Calculated properties

## bare Ru(0001), reaction F* + H* → HF (ligand's removal by adsorbed hydrogen; following HF → F* + H*), 1.01 nm² cell
r2SCAN+rVV10 results
Bader charge of reacting F (TS): -0.65 e
Bader charge of reacting H (TS): 0.19 e

## Cu (111), bare, reaction [C8H17S]* + Ru(tmm)(CO)3 → [C8H17S]Ru(tmm)(CO)2* + CO (Ru(tmm)(CO)3 = tricarbonyl(trimethylenemethane)ruthenium) at a full inhibitor layer of 1-octanethiol (bound by OctSH → C8H17S* + ½ H2; 6.1 per nm²), less one molecule per cell,, slab cell with a surface area of 1.48 nm²
optB88-vdW//r2SCAN+rVV10 results
remark: not checked against measurements; a structure isn't fully relaxed; from a constrained structure, not a true saddle; other bonds change too
TS energy relative to separated reactants: 2.64 eV
activation energy Ea referenced to the adsorbed state: 3.43 eV

## amorphous SiO2 with 4.1 OH per nm², MoCl5 adsorbed on a full inhibitor layer of methanesulfonic acid (bound by MeSO3H + OH* → CH3SO3* + H2O; 3.4 per nm²), 1.45 nm² cell, gas at 10 Pa
transition-state theory on r2SCAN+rVV10 results
remark: not checked against measurements; one patch of a glass that a learned potential made; the slab has a lower form; with estimated vibrations
log10(equilibrium coverage) of the molecularly adsorbed species at 400 °C, as a fraction of sites and with reactions neglected: -8.1

## gas-phase dissociation nHexNH2 → CH3CH2CH2CH2CH2CH2 + NH2, parent molecule: hexylamine
r2SCAN-D4//ωB97X-D3(BJ) results
remark: not checked against measurements
ΔE_diss(0 K): 3.26 eV

## β-Si₃N₄(0001) with 6.0 NH₂/nm² and 6.0 NH/nm², band of the rock of NH2 bonded to Si (one mode per cell) at the reacting site after the step N-H* + SiMe2(NMe2)2 → N-SiMe2(NMe2)* + HNMe2, A_cell = 1.5 nm²
GGA-PBEsol results
remark: not checked against measurements; the product may have lower forms
absolute IR intensity A per cell (E-field perpendicular to the surface): 12 km/mol

## the reaction SiI3CH2CHCH2* → SiI2CH2CHCH2* + I* on Si-terminated NiSi2(111)
r2SCAN+rVV10//rev-vdW-DF2 results
remark: the same calculation in rev-vdW-DF2 missed its lab check
activation barrier relative to the adsorbed reactant: 0.61 eV
ETS relative to the gas-phase reactant: -0.83 eV

## gas-phase dissociative ionization e⁻ + MoCl3(PMe3)2 → MoCl3(PMe3)⁺ + PMe3 + 2 e⁻
r2SCAN-D4//ωB97X-D3(BJ) results
remark: not checked against measurements
reaction threshold energy from thermochemistry at 0 K: 7.83 eV

## vacuum-separated ZrO₂ (111) slab containing 5 cation planes and constructed from the non-centrosymmetric orthorhombic structure (space group Pca2_1), polar c axis, 1 × (3 O → 2 N) per 46 Å² cell on each surface
r2SCAN+rVV10 results
remark: not checked against measurements; it may have no barrier to the lower form; only metastable
average net cation charge from Bader analysis in cation layer 1, counted from the face with positive bound charge: 2.56 e
average net cation charge from Bader analysis in cation layer 2, counted from the face with positive bound charge: 2.66 e
average net cation charge from Bader analysis in cation layer 3, counted from the face with positive bound charge: 2.68 e
average net cation charge from Bader analysis in cation layer 4, counted from the face with positive bound charge: 2.65 e
average net cation charge from Bader analysis in cation layer 5, counted from the face with positive bound charge: 2.57 e

## Mo (110), bare, reaction [C5H7O2]* + MoOF4 → F* + [C5H7O2]MoOF3* at a full inhibitor layer of acetylacetone (enol) (bound by Hacac → C5H7O2* + ½ H2; 3.3 per nm²), slab cell with a surface area of 1.54 nm²
r2SCAN+rVV10 results
remark: not checked against measurements
reaction energy to the adsorbed products, relative to the separated reactants: -0.87 eV

## adsorbed acetylacetonate decomposing to CH₃CCHC(CH₃)O* + O* on an Al/Ni-terminated NiAl(110) slab, acac: acetylacetonate
r2SCAN+rVV10//rev-vdW-DF2 results
remark: not checked against measurements
reaction energy relative to isolated adsorbed species, without coadsorbate interactions: -0.24 eV

## Sb adatom on a free-standing 1H-TaS₂ monolayer with a V_S2 column vacancy (top and bottom S of the same column missing)
RPBE on rev-vdW-DF2 geometries results
remark: the same calculation in r2SCAN+rVV10 missed its lab check
Eb at the lowest-energy site, relative to the free atom (positive = bound): 2.35 eV
transition-state energy relative to the isolated atom, for passage through the sheet: -0.97 eV
relative energy of the deepest site (zero: adatom on pristine sheet): -0.78 eV
relative energy of the pass-through transition state (zero: adatom on pristine sheet): 0.60 eV

## O-vacancy defect near the interface of an amorphous SiO₂ film on amorphous InGaZnO₄, at a depth of 4.3 Å in amorphous SiO₂ from interface 2, 2-fold coordinated by Si, EF = E_VBM of a-InGaZnO₄, relative to molecular O₂
r²SCAN results
remark: one site in one model; includes a wider rearrangement of the stack; not converged with the cell's size; not checked against measurements
E_f (q = +2): 1.32 eV